Simulation summary

## Rh5Pt12Ag (C2/m)
DFT (r2SCAN) results
magnetic moment per atom: 0.52 Bohr magnetons per atom

## tetragonal Sn2Ir2Sr (P4/nmm, No. 129)
DFT (r2SCAN) results
bare conduction-electron plasma energy E_p: 3.61 eV
minimum unscreened plasma energy over polarizations: 2.13 eV
lowest plasmon energy: 12.61 eV
−Re(ε)/Im(ε) at a wavelength of 633 nm: 0.31
absorptance averaged over the solar spectrum in the opaque limit: 40 %
visible light transmittance of a 10 nm film: 32 %

## tetragonal ordered NbW0.2Mo0.8 (P4/mmm, No. 123)
DFT (r2SCAN) results
resistivity–mean free path product along the worst axis: 8.03 ×10⁻¹⁶ Ω m²

## orthorhombic MgK2Cl3F (Immm, No. 71)
DFT (r2SCAN) results
nearest-neighbour Mg–F distance: 1.97 Å
nearest-neighbour Mg–Cl distance: 2.51 Å
nearest-neighbour K–Cl distance: 3.12 Å

## orthorhombic GaTa2Hf (Cmcm, No. 63)
DFT (r2SCAN) results
calculated bandgap: 0.00 eV

## orthorhombic Y5SbSe4 (Immm, No. 71)
r²SCAN+rVV10 results
nearest-neighbour Y–Se distance: 2.87 Å
nearest-neighbour Y–Sb distance: 2.92 Å

## Sr3Al2VO9 (P-3m1)
hybrid DFT (HSE06) results
maximum absolute local magnetic moment on O (atomic-sphere integration): 0.25 Bohr magnetons

## rhombohedral Ag4MgSb2 (R-3m, No. 166)
DFT (r2SCAN) results
C_abs/V of a small sphere in water (400–700 nm): 9.9 μm²/μm³
C_abs/V of a small sphere in water (700–1350 nm): 3.1 μm²/μm³

## Hf2ZrAu4Sn4 (I-42m)
hybrid DFT (HSE06) results
calculated minimum direct band gap: 1.16 eV
calculated fundamental gap including spin–orbit effects: 0.64 eV
calculated E_g^dir (with SOC): 1.05 eV

## μ-Nb6Fe7 (R-3m)
DFT (r2SCAN) results
avg. Bader charge (Nb): 0.57 e
avg. Bader charge (Fe): -0.49 e

## trigonal Ac2GeBr2 (P-3m1, No. 164)
r²SCAN+rVV10 shifted to the HSE06 gap results
calculated absorption onset relative to the band gap: 0.03 eV
direct optical absorption onset E_onset at 10 μm⁻¹: 1.10 eV
direct-transition absorption coefficient α(589 nm): 19 per μm
ideal solar cell efficiency for a 0.5 μm thick absorber with direct absorption only: 29.1 %

## KBeAs (Pnma)
DFT (r2SCAN) results
calculated bandgap: 2.08 eV

## hexagonal Bi2GaZr6 (P-62m, No. 189)
DFT (r2SCAN) results
imaginary part of the dielectric constant due to interband transitions at 3 eV: 15
imaginary part of the dielectric constant due to interband transitions at 5 eV: 7.9

## triclinic C14H23NOSi (P-1, No. 2)
r²SCAN+rVV10 results
splitting of the top two valence bands: 0.06 eV

## tetragonal Pd12TaY3 (P4/mmm, No. 123)
DFT (r2SCAN) results
L*: 79
a*: 2
b* (CIELAB color): 0.00
chroma in the CIE L*a*b* colour space: 2

## hexagonal AlVTi (P63/mmc, No. 194)
DFT (r2SCAN) results
mean atomic volume: 15.6 A^3/atom

## cubic FeCo5S8 (F-43m, No. 216)
DFT (r2SCAN) results
elastic modulus c11: 166 GPa
elastic modulus c12: 76.3 GPa
elastic modulus c44: 61.6 GPa

## orthorhombic InRhCa (Pnma, No. 62)
DFT (r2SCAN) results
D(E_F): 0.51 per eV per atom

## Cr3Mn5 (Cmmm)
DFT (r2SCAN) results
nearest-neighbour Cr–Mn distance: 2.64 Å
shortest Mn–Mn distance: 2.65 Å

## monoclinic Cu2Al6O17B4 (Cm, No. 8)
r²SCAN shifted to the HSE06 gap results
long-wavelength limit of the optical refractive index n_∞: 1.59
optical permittivity ε_opt: 2.53
refractive index at a wavelength of 589 nm: 1.61
static electronic birefringence: 0.045
refractive-index anisotropy at 589 nm: 0.053
Abbe number (ν_d): 49

## rhombohedral Ga2NaKCl8 (R-3, No. 148)
r²SCAN+rVV10 results
formation energy per atom: -1.74 eV/atom

## cubic SnCr4S8 (F-43m, No. 216)
DFT (r2SCAN) results
electron effective mass: 0.32 m0

## Y4RhCu3 (Pmm2)
DFT (r2SCAN) results
remark: metallic, and in good metals electrons carry most of the heat
B/G ratio: 3.22
longitudinal wave speed c_L: 4.17 km s⁻¹
shear wave velocity: 1.95 km s⁻¹
Debye-averaged speed of sound: 2.20 km s⁻¹
Debye temperature θ_D: 236 K
minimum lattice thermal conductivity: 0.58 W/(m K)

## trigonal Lu3SCl7 (P3m1, No. 156)
r²SCAN+rVV10 shifted to the HSE06 gap results
direct optical absorption onset E_onset at 1 μm⁻¹: 5.14 eV
calculated absorption onset relative to the band gap: 0.18 eV
direct optical absorption onset E_onset at 10 μm⁻¹: 5.34 eV
direct-transition absorption coefficient α(589 nm): 0.00 per μm
ideal solar cell efficiency for a 0.5 μm thick absorber with direct absorption only: 0.0 %

## tetragonal NiLaB4 (I4/mmm, No. 139)
DFT (r2SCAN) results
Bader volume averaged over La sites: 18.0 Å³
Bader volume averaged over Ni sites: 11.8 Å³
Bader volume averaged over B sites: 8.9 Å³

## tetragonal GaIrSc2 (P4/mmm, No. 123)
DFT (r2SCAN) results
real dielectric function ε_1(633 nm): -0.30
Im(ε) at 633 nm: 20

## orthorhombic RuNiMg2Ge2 (Ibam, No. 72)
DFT (r2SCAN) results
magnitude of e²qQ/h at the Ni site: 3.79 MHz
highest ν_NQR(Ni): 2.18 MHz
EFG tensor eigenvalue V_zz for Ru: -6.80 ×10²¹ V/m²
η_Q(Ru): 0.73
magnitude of e²qQ/h at the Ru site: 75.6 MHz
highest ν_NQR(Ru): 20.9 MHz

## RhInO3 perovskite
DFT (r2SCAN) results
r2SCAN band gap without spin-orbit coupling: 0.92 eV

## triclinic C8H14CaN4O8S2 (P-1, No. 2)
r²SCAN+rVV10 results
mean atomic volume: 9.6 A^3/atom

## orthorhombic Pa2YO6 (Immm, No. 71)
DFT (r2SCAN) results
Pa spin moment magnitude (with SOC): 0.27 Bohr magnetons
total spin magnetic moment with spin-orbit coupling: 0.72 μB per formula unit

## Sr3In2Si2 (Immm)
DFT (r2SCAN) results
imaginary part of the dielectric constant due to interband transitions at 0.5 eV: 6.8
imaginary part of the dielectric constant due to interband transitions at 0.75 eV: 7.9
imaginary part of the dielectric constant due to interband transitions at 1 eV: 11
imaginary part of the dielectric constant due to interband transitions at 1.25 eV: 9.8
imaginary part of the dielectric constant due to interband transitions at 1.5 eV: 11
imaginary part of the dielectric constant due to interband transitions at 2 eV: 12

## tetragonal ordered Hf0.5Zr0.5In (P4/mmm, No. 123)
DFT (r2SCAN) results
bulk modulus B: 104 GPa